First-principles data

| Formula | Space group | Case | Functional | Remark | E_surf with the bulk solid and H2 molecules as reference states [J m⁻²] |
|---|---|---|---|---|---|
| wurtzite SiGe | - | (11-20) surface, 11.9 Å film, hydrogen-capped | DFT (PBEsol) | doubtful: it includes the strain energy of another functional's geometry | 0.267 |
| 4H-Ge | P63/mmc | (0001) surface, 6.7 Å film, hydrogen-capped | DFT (PBE) | - | 0.270 |
| zincblende SnGe | - | (110) surface, 8.8 Å film, hydrogen-capped | PET-MAD-S 1.6 (machine-learned potential) | - | 0.532 |
| 3C-SiC | F-43m | (110) surface, 10.8 Å film, hydrogen-capped | DFT (r2SCAN) | doubtful: it includes the strain energy of another functional's geometry | -0.031 |